{"formula": "Ni3Au2Bi", "sg": "P-6m2, No. 187", "xc": "DFT (LDA)", "calculated electronic band gap [eV]": 0.00}
{"formula": "Ca3BiBrCl2", "sg": "P4/mmm", "xc": "GAM", "remark": "without LO-TO splitting", "highest Γ-point phonon frequency [cm-1]": 225}
{"formula": "HfZr2O6", "sg": "Cm, No. 8", "xc": "hybrid DFT (HSE06)", "calculated electronic band gap [eV]": 5.58}
{"formula": "W3S5Se", "sg": "P3m1, No. 156", "xc": "HSE06+D3(BJ)", "calculated electronic band gap [eV]": 1.23}
{"formula": "Ga2BP3", "sg": "P3m1", "xc": "DFT (r2SCAN)", "frequency of the lowest Γ-point optical mode (negative values denote imaginary frequencies) [cm-1]": 80.46, "average κL at 300 K [W m⁻¹ K⁻¹]": 30.23, "κ_lat ⊥ c at 300 K [W m⁻¹ K⁻¹]": 29.31, "κL along the c axis at 300 K [W m⁻¹ K⁻¹]": 32.09, "lattice thermal conductivity (κxx + κyy + κzz)/3 at 300 K with one isotope per element [W m⁻¹ K⁻¹]": 31.81}
{"formula": "Nb3Ru4Cu", "sg": "I4/mmm, No. 139", "case": "ε_biax = -2.4% in the (001) plane", "xc": "DFT (r2SCAN)", "out-of-plane strain normal to (001) [%]": 2.563}
{"formula": "Ag2In2GeO6", "sg": "C2/m, No. 12", "xc": "DFT (PBEsol)", "electron effective mass m* [m0]": 0.40}
{"formula": "LiIrSe2", "sg": "R-3m, No. 166", "xc": "hybrid DFT (HSE06)", "remark": "without LO-TO splitting", "highest Γ-point phonon frequency [cm-1]": 223}
{"formula": "Pt2AuIn", "sg": "P4/mmm, No. 123", "xc": "HISS", "frequency of the lowest Γ-point optical mode (negative values denote imaginary frequencies) [cm-1]": 94.35}
{"formula": "Rb2Na2MgZn3As4", "sg": "Fmm2, No. 42", "case": "at p = 4.5 GPa", "xc": "DFT (PBEsol)", "frequency of the lowest Γ-point optical mode (negative values denote imaginary frequencies) [cm-1]": 75.87}
{"formula": "Cs3La3S3Te2Se", "sg": "Cm, No. 8", "xc": "DFT (r2SCAN)", "frequency of the lowest Γ-point optical mode (negative values denote imaginary frequencies) [cm-1]": 42.61, "average high-frequency dielectric constant": 4.895, "n∞ (orientational average)": 2.213}
{"formula": "InAlP2", "sg": "P3m1", "case": "-1.5% biaxial strain in the (0001) plane", "xc": "PET-MAD-S 1.6+D3(BJ) (machine-learned potential)", "mean atomic volume [Å³/atom]": 22.2}